{"compound": "Dy15H4O15F11", "space_group": "Cm, No. 8", "method": "r²SCAN", "G-modulus [GPa]": 74, "Young's modulus E [GPa]": 189}
{"compound": "Mo17Ti2HfFeNiS39", "space_group": "P1, No. 1", "method": "r²SCAN", "G-modulus [GPa]": 28, "Young's modulus E [GPa]": 71}
{"compound": "Ti8Na2Cs3O18", "space_group": "Cm, No. 8", "method": "r²SCAN", "G-modulus [GPa]": 26, "Young's modulus E [GPa]": 67}
{"compound": "Pd6Ca2Si", "space_group": "R-3m, No. 166", "method": "r²SCAN", "G-modulus [GPa]": 25, "Young's modulus E [GPa]": 71}
{"compound": "2H-TaTe2", "space_group": "P63/mmc", "method": "r2SCAN+rVV10", "G-modulus [GPa]": 22, "Young's modulus E [GPa]": 55}
{"compound": "B2 RhHf", "method": "r²SCAN", "G-modulus [GPa]": 20, "Young's modulus E [GPa]": 58}
{"compound": "ReIn2Cu2Cs5Se10", "space_group": "C2/c, No. 15", "method": "r2SCAN+rVV10", "G-modulus [GPa]": 7, "Young's modulus E [GPa]": 18}
{"compound": "Ti10SiSb5", "space_group": "I422, No. 97", "method": "r²SCAN", "G-modulus [GPa]": 63, "Young's modulus E [GPa]": 163}
{"compound": "Ni3Ge2Si", "space_group": "P21/c", "method": "GGA-PBEsol", "G-modulus [GPa]": 73, "Young's modulus E [GPa]": 190}
{"compound": "HfOI2", "space_group": "Immm, No. 71", "method": "r²SCAN", "G-modulus [GPa]": 19, "Young's modulus E [GPa]": 48}
{"compound": "Pd5In2Al", "space_group": "Pbam", "method": "r²SCAN", "G-modulus [GPa]": 44, "Young's modulus E [GPa]": 120}
{"compound": "ZrHf7O16", "space_group": "P1, No. 1", "method": "r²SCAN", "G-modulus [GPa]": 117, "Young's modulus E [GPa]": 298}
{"compound": "Hg2Os2Hf3", "space_group": "I4/mmm, No. 139", "method": "r²SCAN", "G-modulus [GPa]": 55, "Young's modulus E [GPa]": 144}
{"compound": "Ti6N5", "space_group": "P63/mcm, No. 193", "method": "r²SCAN", "G-modulus [GPa]": 154, "Young's modulus E [GPa]": 380}
{"compound": "Ta2TiNaN4", "space_group": "R-3m, No. 166", "method": "r²SCAN", "G-modulus [GPa]": 122, "Young's modulus E [GPa]": 303}
{"compound": "HfTe3", "space_group": "P21/m, No. 11", "method": "r2SCAN+D4", "G-modulus [GPa]": 18, "Young's modulus E [GPa]": 44}
{"compound": "LaSiO3F", "space_group": "P-62c, No. 190", "method": "r²SCAN", "G-modulus [GPa]": 47, "Young's modulus E [GPa]": 124}
{"compound": "GaBiBa2O6", "space_group": "Fm-3m, No. 225", "method": "r2SCAN+rVV10", "G-modulus [GPa]": 86, "Young's modulus E [GPa]": 215}
{"compound": "Pt8Te7", "space_group": "R3m, No. 160", "method": "r2SCAN+rVV10", "G-modulus [GPa]": 19, "Young's modulus E [GPa]": 50}
{"compound": "Sc3Se3S", "space_group": "I4132", "method": "r²SCAN", "G-modulus [GPa]": 44, "Young's modulus E [GPa]": 107}
{"compound": "Zn4Co10MgSi5", "space_group": "I4/m, No. 87", "method": "r²SCAN", "G-modulus [GPa]": 103, "Young's modulus E [GPa]": 265}
{"compound": "In2PdCdTe4", "space_group": "I-42m, No. 121", "method": "r²SCAN", "G-modulus [GPa]": 15, "Young's modulus E [GPa]": 40}
{"compound": "GaRu3Sc4", "space_group": "Im-3m, No. 229", "method": "r²SCAN", "G-modulus [GPa]": 62, "Young's modulus E [GPa]": 161}
{"compound": "Mo2Cu3AgTe8", "space_group": "C2, No. 5", "method": "r²SCAN", "G-modulus [GPa]": 12, "Young's modulus E [GPa]": 30}